Calculated properties

Calculations on YRuPd in Imma with PET-OMat-S (machine-learned potential) yield a bulk modulus of 134 GPa. Calculations on Mg3Co4Ga in P4/mmm (cell parameters taken from Mg3Rh4Ga) with DFT (PBEsol) yield a bulk modulus of 69 GPa. Calculations on Mn4HgO5 in I4/m with SevenNet-0 (machine-learned potential) yield a bulk modulus of 125 GPa. Calculations on Ti3Nb2V2 in C2/m with MACE-MPA-0 (machine-learned potential) yield a bulk modulus of 117 GPa.